* monoclinic ZrO2 (P21/c), Si on Zr's site next to interstitial O, charge -1, spin 1/2, about C1 symmetry, nucleus: Zr with 7 O at 2.08 to 2.21 Å, 3.28 Å from the atom with the most spin: r2SCAN on HSE06 geometries (remark: this charge is never the stable one; the isotropic part lacks core polarization; in a test radical the isotropic part was over 25% off the all-electron value) axial hyperfine parameter b of ⁹¹Zr (defined by A∥ = a + 2b) -0.78 MHz